crystal; symmetry; system; functional; remark; result
MgNiIn4; I4/mcm, #140; -; r2SCAN meta-GGA; -; calculated energy band gap 0.0 eV
MgSnP2O7; P21/c, #14; -; r2SCAN meta-GGA; -; stiffness coefficient c46 -5.5 GPa
Sr2Al6O11; Pnnm, #58; -; HSE06 hybrid DFT; -; calculated energy band gap 5.9 eV
TlRhF5; C2/c, #15; -; r2SCAN meta-GGA; -; hole mass parallel to the c-axis 3.6 m₀
LaTa2Ru2; I4/mmm, #139; Mössbauer signal from 99Ru nuclei; r2SCAN meta-GGA; -; "Ru isomer shift δ (vs. Ru metal) 0.40 mm/s; quadrupole coupling eQV_zz at the Ru site -0.73 mm/s; V_zz at the Ru nucleus -9.41 ×10²¹ V/m²; asymmetry parameter η of the Ru EFG tensor 0.00"
Pt4Ag; Immm, #71; -; r2SCAN meta-GGA; -; "ε_2 at 3 eV excluding the intraband (Drude) term 11; ε_2 at 5 eV excluding the intraband (Drude) term 4.8"
CsP; P212121, #19; -; r2SCAN+rVV10; -; "energy above hull (E_hull) 15 meV per atom; cohesive energy per atom 2.74 eV/atom; mass density 4.00 g cm⁻³"
K2VI4Br2; C2/m, #12; -; r2SCAN+U+rVV10; -; "density of states effective mass for electrons 4.4 m₀; effective density of states at the conduction band edge at room temperature 2.3e+20 per cm³; energy difference from the first conduction band to the next with the same spin 0.00 eV; energy offset to the CBM of the other spin channel 1.05 eV; effective mass of a hole (m*_h) 0.94 m₀; effective hole mass for density of states calculations 1.3 m₀"
NbVMo4; P4/mmm, #123; -; r2SCAN meta-GGA; -; formation energy from the elements -0.1 eV/atom
Ba2AgZrTe5; Cmc21, #36; -; r2SCAN+rVV10; -; Fermi-level DOS including spin-orbit effects 0.37 per eV per atom
Ba2HfOS3; Immm, #71; -; r2SCAN meta-GGA; -; "stiffness coefficient c44 31.1 GPa; stiffness coefficient c55 16.5 GPa; stiffness coefficient c66 50.6 GPa"
La2PtCu5; Cmcm, #63; -; r2SCAN meta-GGA; -; "optical absorption per unit volume of a small spherical particle in water between 400 and 700 nm 20 μm²/μm³; optical absorption per unit volume of a small spherical particle in water between 700 and 1350 nm 5.1 μm²/μm³"
Ba7SrCu7CoO24; R3m, #160; -; r2SCAN meta-GGA; -; "average Bader charge of Ba 1.59 e; average Bader charge of Sr 1.65 e; average Bader charge of Cu 1.38 e; average Bader charge of Co 1.75 e; average Bader charge of O -1.01 e"
LaSiP3; P21/c, #14; -; r2SCAN meta-GGA; -; "density of states effective mass for electrons 0.60 m₀; effective density of states at the conduction band edge at room temperature 1.2e+19 per cm³; energy separation to the next conduction band 0.20 eV; effective mass of a hole (m*_h) 0.78 m₀; effective hole mass for density of states calculations 2.4 m₀; effective density of states in the valence band at room temperature 9.1e+19 per cm³"
V4Ru3Ir; Pmmm, #47; -; r2SCAN meta-GGA; -; density of electronic states at ε_F 1.08 per eV per atom
CsKMn2Cl6; C2/c; -; r2SCAN+U+rVV10; -; "T_ord (mean field) 57 K; asymptotic Curie temperature -57 K"
La2MgAl2; Cmmm, #65; -; r2SCAN meta-GGA; -; "nearest-neighbour spacing d(Al–Al) 2.68 Å; closest Mg–Al contact distance 3.20 Å; closest La–Al contact distance 3.26 Å"
BaMg2NiZn; P4/mmm, #123; -; r2SCAN meta-GGA; -; "product of resistivity and electron mean free path along the least favourable axis 25.7 ×10⁻¹⁶ Ω m²; transport spin polarization P_t 19 %"
Ac2GeBr2; P-3m1, #164; -; r2SCAN+rVV10; -; ΔE(VB1–VB2) 0.00 eV
Tl4AtBr3; Cmmm, #65; -; r2SCAN+rVV10; -; "b-axis electron effective mass 0.32 m₀; electron mass parallel to the c-axis 0.34 m₀; electron effective mass m_e* along the a direction 0.35 m₀"
ZnAlON; Pmc21, #26; -; r2SCAN meta-GGA; -; "number of electrons in occupied 3d states per Zn atom 10; centre of gravity of the occupied Zn 3d states with respect to the top of the valence band -5.80 eV; number of electrons in occupied 3p states per Al atom 0.8; centre of gravity of the occupied Al 3p states with respect to the top of the valence band -4.92 eV; number of electrons in occupied 2p states per O atom 5.2; centre of gravity of the occupied O 2p states with respect to the top of the valence band -5.09 eV"
C14H14ClNO2S; P-1, #2; -; r2SCAN+rVV10; -; cell volume per atom 10 Å³ per atom
ScPdCuIn; F-43m, #216; -; r2SCAN meta-GGA; -; "stiffness coefficient c11 147 GPa; stiffness coefficient c12 105 GPa; stiffness coefficient c44 65.0 GPa"
Ag6Zn12Al; R-3, #148; -; r2SCAN meta-GGA; -; "average Bader charge of Ag -0.43 e; average Bader charge of Zn 0.11 e; average Bader charge of Al 1.24 e"
ordered Ag3In0.2Al0.8; P4/mmm, #123; -; r2SCAN meta-GGA; -; "reflectivity for light of wavelength 450 nm 65 %; reflectivity for light of wavelength 550 nm 80 %; reflectivity for light of wavelength 633 nm 78 %; reflectivity for light of wavelength 650 nm 77 %"
CoTeCl; C2/m, #12; -; r2SCAN+rVV10; -; "b-axis electron effective mass 0.56 m₀; conduction-band effective mass normal to the (001) plane 0.78 m₀; electron effective mass m_e* along the a direction 2.0 m₀"
SrMg7Al5; Imm2, #44; -; r2SCAN meta-GGA; -; "ε_2 at 0.5 eV excluding the intraband (Drude) term 144; ε_2 at 0.75 eV excluding the intraband (Drude) term 93; ε_2 at 1 eV excluding the intraband (Drude) term 67; ε_2 at 1.25 eV excluding the intraband (Drude) term 49; ε_2 at 1.5 eV excluding the intraband (Drude) term 35; ε_2 at 2 eV excluding the intraband (Drude) term 21"
Li2NpCl6; P42/mnm, #136; -; r2SCAN+U; -; "energy above hull (E_hull) 0.0 meV per atom; mass density 3.52 g cm⁻³"
Y3Ni3Ga; Cmcm, #63; -; r2SCAN meta-GGA; -; "reflectivity for light of wavelength 450 nm 53 %; reflectivity for light of wavelength 550 nm 54 %; reflectivity for light of wavelength 633 nm 55 %; reflectivity for light of wavelength 650 nm 56 %"
Zr5MoRh4; P4/mmm, #123; -; r2SCAN meta-GGA; -; "partial DOS of Zr 4d states at E_F per eV and Zr atom 0.59; partial DOS of Mo 4d states at E_F per eV and Mo atom 0.99; partial DOS of Rh 4d states at E_F per eV and Rh atom 0.47"
CaLaAgAu; F-43m, #216; -; r2SCAN meta-GGA; metallic, and in good metals electrons carry most of the heat; "electronic thermal conductivity from the Wiedemann–Franz law at room temperature 28 W/m-K; B/G 2.77; speed of sound (longitudinal) 3.34 km s⁻¹; shear sound velocity 1.65 km s⁻¹; average acoustic velocity 1.85 km s⁻¹; Debye temperature 187 K; κ_min 0.42 W/m-K"
BaLaAu4; I-4m2; -; r2SCAN meta-GGA; -; "ε_2 at 0.5 eV excluding the intraband (Drude) term 58; ε_2 at 0.75 eV excluding the intraband (Drude) term 41; ε_2 at 1 eV excluding the intraband (Drude) term 22; ε_2 at 1.25 eV excluding the intraband (Drude) term 18; ε_2 at 1.5 eV excluding the intraband (Drude) term 16; ε_2 at 2 eV excluding the intraband (Drude) term 13"